crystal, symmetry, measured, method, formation enthalpy [eV atom⁻¹]
Nb₂CrO₆, "P4₂/mnm, No. 136", -, r²SCAN+U, -2.80
hexagonal Ge₂Sb₂Te₅, -, "formation enthalpy -96.16 kJ/mol (layered tetradymite-like, 298 K, silver-saturated, extrapolated from 455-505 K, EMF of galvanic cells)", r²SCAN+D4, -0.08
VCrScO₇, "R3, No. 146", -, r²SCAN+U, -2.46
SnCoLa₂O₆, "P2₁/c, No. 14", -, r²SCAN+U, -2.79